DFT results

formula  space group  functional  result
orthorhombic ZnNi$_{3}$Nb$_{2}$  Fmmm, orthorhombic  r²SCAN  Zn-site V$_{zz}$ 4.66 ×10²¹ V/m²; asymmetry parameter of the electric field gradient at Zn 0.02; magnitude of the Zn quadrupole coupling constant 13.8 MHz; highest NQR transition frequency for Zn 4.13 MHz
La2NiPt4Ga3  P-4m2  r²SCAN  absorption cross section per unit volume of a small sphere in water from 400 to 700 nm 22 μm²/μm³; absorption cross section per unit volume of a small sphere in water from 700 to 1350 nm 4.7 μm²/μm³
tetragonal GaTi$_{4}$Si  P4/mcc, tetragonal  r²SCAN  mean Bader atomic volume of titanium 13.6 Å3; mean Bader atomic volume of gallium 20.4 Å3; mean Bader atomic volume of silicon 20.6 Å3
orthorhombic AuLi$_{3}$S$_{2}$  Ibam, orthorhombic  r²SCAN shifted to the HSE06 gap  n$_{∞}$ 2.30; optical dielectric constant 5.31; n(589 nm) 2.43; long-wavelength birefringence 0.018; birefringence Δn at 589 nm 0.044; Abbe's number 13